compound & space group & case & method & remark & result \\
\hline
Na$_3$SbS$_4$ & I$\bar{4}$3m, #217 & +2.25% shear, axes [001] and [110] & DFT (PBEsol) & - & strain energy per atom 0.104 meV per atom; shear component of the stress tensor 0.060 GPa \\
Ta$_3$Nb$_5$N$_8$ & Imm2, #44 & uniaxial [001] strain of -2.4% & PET-OMAD-S (machine-learned potential) & - & strain energy per atom 8.289 meV per atom; uniaxial tensile stress (negative in compression) -10.66 GPa \\
Y$_2$GeSiO$_7$ & Cm, #8 & uniaxial [001] strain of +1.5% & SevenNet-0 (machine-learned potential) & - & strain energy per atom 0.995 meV per atom; uniaxial tensile stress (negative in compression) 1.549 GPa \\
WMoN$_2$ & P6$_3$/mmc, #194 & uniaxial [1$\bar{1}$00] strain of +2% & DFT (PBEsol) & doubtful & strain energy per atom 5.738 meV per atom \\